Calculated properties

Q: What does DFT (PBEsol) give for Al3Ru2Ti in #123?
A: The D(E) averaged from about 0.2 eV below to about 0.2 eV above EF is 0.745 states/eV per atom, the Voigt–Reuss–Hill shear modulus is 88.87 GPa, the Young's modulus (Voigt–Reuss–Hill average) is 226.3 GPa, the elastic stiffness c11 is 283.2 GPa, the elastic stiffness c12 is 99.70 GPa and the elastic stiffness c13 is 135.2 GPa.

Q: What does PET-OMat-S (machine-learned potential) give for HfO8SrV2 in #12 ([001] axis strained uniaxially by +1.5%)?
A: The E_strained − E_unstrained is 0.787 meV/atom and the axial stress under uniaxial loading (tensile positive) is 1.035 GPa.

Task: estimate the PET-MAD-S 1.6 (machine-learned potential) result for O4Zn2Zr in #55.
Answer: frequency of the lowest Γ-point optical mode (negative values denote imaginary frequencies) 54.77 cm⁻¹, average κL at 300 K 7.675 W/m·K and Tr(κL)/3 at 300 K with zero isotopic mass variance 7.809 W/m·K

Task: estimate the AM05 result for Sc2Zn2Zr in #139.
Answer: calculated E_gap 0.00 eV

Q: What does r2SCAN meta-GGA give for AlInPBi in Pmm2 (remark: without LO-TO splitting)?
A: The ω_max(Γ) is 350 cm⁻¹.

Q: What does HSE06 hybrid DFT give for HfPd2Pt in #123?
A: The bulk modulus is 211 GPa.

Task: estimate the r²SCAN+rVV10 result for GeSiZr4 in #97.
Answer: volume per atom 19.6 Å^3/atom

Q: What does DFT (PBEsol) give for B4HfV in #51 ((2,2) superlattice)?
A: The D(E) averaged from about 0.4 eV below to about 0.4 eV above EF is 0.356 states/eV per atom, the Voigt–Reuss–Hill shear modulus is 228.3 GPa, the Young's modulus (Voigt–Reuss–Hill average) is 534.9 GPa, the Poisson's ratio from the Hill-averaged bulk and shear moduli is 0.171, the isotropic aggregate VP is 8.182 km s⁻¹ and the transverse sound velocity vt of the polycrystalline aggregate is 5.153 km s⁻¹.